Computed values

| formula | symmetry | system | theory | remark | result |
|---|---|---|---|---|---|
| NiSi2(111)/TiN(111) coincidence interface with Si and Ti terminations respectively, C on a Si site | - | substituting on the most open Si site, one solute atom per 0.88 nm², matched at 7:12 surface cells, rotated by 10.9°, TiN strained by -2.8% and -2.8% | r2SCAN | not checked against measurements; an idealized interface, with no sites tried inside the TiN | segregation energy from its most stable form, off the lattice sites beside an empty Si site, in bulk NiSi2 (negative if bound) -0.83 eV |
| the aqueous cleavage of the Sc-N bond of ScF2(H2O)-NHSc(OH)2(H2O) (a cluster model of ScN) by HF2⁻ | - | 3 further explicit waters, etchant at 1 mol/L, a path on which the metal first binds the new group | r2SCAN-D4/SMD//B3LYP-D4 | this method missed its lab check; includes the metal's uptake of water; the metal may hold too few waters; forms with a further bridge, which can be much lower, were left out | G(product complex) − G(separated reactants) at 25 °C -206.8 kJ mol⁻¹ |
| Ir | Fm-3m, No. 225 | brittle cleavage on a (100) plane containing an interstitial hydrogen layer, 27.08 H per nm² or 2 per primitive cell of the plane, neutral cell, cut between atomic planes 1.92 Å apart | PBEsol on rescaled r2SCAN geometries | not checked against measurements; the guests by themselves already part the crystal | change in rigid work of separation per H atom relative to the pure crystal -1.58 eV; σ_max of the rigid traction–separation curve (estimated at the r²SCAN peak position) 0.60 GPa; estimated change in peak cohesive stress (σ_max − σ_max,pure)/σ_max,pure at the r2SCAN peak-traction opening -98.8 % |
| a-SiO2 terminated by OH at an areal density of 4.1 nm⁻² | - | band of the Si-O stretch of OH bonded to Si (mixed with the motion of the slab's own bonds; 4 modes per cell) at the reacting site before the step O-H* + SiH3(NiPr2) → O-SiH3* + HNiPr2, 1.5 nm² cell | rev-vdW-DF2 | not checked against measurements; one small patch, and a learned potential made the glass | IR band intensity per simulation cell (electric field along the surface normal) 220 km/mol |
| Ga3AlP4 (gallium aluminum phosphide) | P-43m, No. 215 | palladium-on-gallium substitution, an ordered alloy | r2SCAN | this charge state isn't settled | QTAIM charge of the Pd atom with the defect in the +1 charge state 0.01 e; QTAIM charge of the Pd atom with the defect in the 0 charge state 0.03 e; QTAIM charge of the Pd atom with the defect in the -1 charge state -0.03 e |
| InP | F-43m | ordered alloy with Mg on 1 of 8 In sites, neutral In7MgP8 cell of symmetry F-43m, in tension along [111], other stresses relaxed | r2SCAN | - | [1-10] lateral strain at a longitudinal tensile strain of 15% -2.8 %; [1-10] lateral strain at a longitudinal tensile strain of 16.6% -2.8 %; [1-10] lateral strain at a longitudinal tensile strain of 17.5% -2.8 %; [1-10] lateral strain at a longitudinal tensile strain of 18.1% -2.8 %; [1-10] lateral strain at a longitudinal tensile strain of 18.8% -2.7 %; [1-10] lateral strain at a longitudinal tensile strain of 20% -2.3 % |
| Si dangling-bond site (neighbours: two C, one O) near the SiO2-on-3C-SiC(001) interface | - | 0.8 Å into the 3C-SiC from interface 1, total charge 0, reaction: Si• + H2 → Si-H + H | HSE06 | one path at one site in one model; may include a change elsewhere in the stack; the reactants have a lower arrangement; this method missed its lab check | forward barrier height 0.69 eV |
| (2×1) Si(100) with one hydrogen atom chemisorbed on each atom of the surface dimers | - | etch step F2(g) → F (on a further Si and a further Si) + F (on the site's own Si), with the surface's Si-Si parted (the first reaction of F2 near the Si-Si dimer bond of (*Si)2(*SiH)SiH; biaxially strained by +2%), 1.23 nm² cell | r2SCAN+rVV10 | - | zero-point term in the energy of reaction, referenced to the separated reactants 0.05 eV |
| m-ZrO2 (-111) slab in vacuum (P21/c, 6 cation layers) | - | bare, doped with 1 Ba for Zr and 1 O vacancy per 44 Å² cell, dopants in the second cation layer | r2SCAN+rVV10 | not checked against measurements | average effective coordination number (ECN) of barium atoms 7.2; avg. bond length (Ba) 2.629 Å; average q_Bader(Ba) 1.55 e; smallest separation between barium and a vacant oxygen site 1.45 Å; mean Δ(bond vector) far from dopants 0.02 Å |
| lanthanum-doped monoclinic Hf0.5Zr0.5O2, S.G. P21/c, 6.25% cation-site doping, O-site vacancies 1.56% compensating and 3.12% uncompensated | - | stress-free, one quasi-random Hf15Zr15La2O61 cell | PBEsol | not checked against measurements | ΔE relative to the polar Pca2_1 phase -21.3 meV per formula unit |
| bare anatase TiO2(001) | - | etch step *TiBr3 + HBr(g) → *TiBr3-Br + H (on 1 O), where Br is shared with Ti (HBr splitting its H-Br bond; once the site has reacted with 3 HBr), 1.28 nm² cell | RPBE//r2SCAN+rVV10 | not checked against measurements; other bonds change too; the product isn't quite the equation's; the surface is metastable, as it has a lower form | energy change from the separated reactants to the product -0.33 eV |
| Σ7 (321)[-111] symmetric tilt grain boundary in bcc W | - | pulled along its normal at 0 K with the lateral lattice held, 60-site bicrystal 5.5 Å across at its narrowest with boundaries 13 Å apart, 450 eV cutoff, strain counted from the clean bicrystal's length, tension positive | r2SCAN | not fully relaxed | stress along the loading direction at 15% strain 18.1 GPa; stress along the loading direction at 18% strain 19.0 GPa |
| GaAs (gallium arsenide) | - | pair made of the arsenic vacancy and a zinc-on-gallium substitution, net spin 0 μB at charge 0 and 1 μB at charge -1, in a metastable form at charge 0 | HSE06 | one charge is never the lowest (negative U) | mass-weighted structural difference ΔQ = (Σ m_i ΔR_i²)^½ between charge states 0 and -1 5.48 amu^½ Å; largest atomic displacement between the 0 and -1 charge states 0.60 Å |
| a-InGaZnO4 terminated by OH at an areal density of 6.9 nm⁻² | - | band of the symmetric Si-H stretch of SiH2 bonded to two O (one mode per cell) at the reacting site after the step O-SiH2(NEt2)* + H2O → O-SiH2(OH)* + HNEt2 (earlier: SiH2(NEt2)2 binds at O-H and loses NEt2 as HNEt2), 1.2 nm² cell | rev-vdW-DF2 | not checked against measurements; one small patch, and a learned potential made the glass; the product may have lower forms | IR band intensity per simulation cell (electric field along the surface normal) 2.1 km/mol |
| baddeleyite-type HfO2 | - | pair made of an interstitial lithium atom and a titanium-on-hafnium substitution, charge 0, spin 1/2, about C1 symmetry, nucleus: Ti with 7 O at 2.02 to 2.41 Å and 1 Li at 2.31 Å, part of the defect and with the most spin | DD-PBE0 on HSE06 geometries | - | Voronoi atomic spin population ρ 0.873 electrons |
| scission of surface-bound Hf(HF)NF into surface-bound HfNF and HF on the Hf/N termination of HfN(100) | - | - | rev-vdW-DF2 | freeing the products takes more than this barrier; a reactant or product has no intact minimum | hafnium-fluorine distance in the activated complex (bond being broken) 3.28 Å; magnitude of the imaginary frequency at the transition state in the rigid-slab approximation 63 1/cm; q_Bader(ads) at the TS -0.96 e; ZPE correction to the forward barrier 0.00 eV |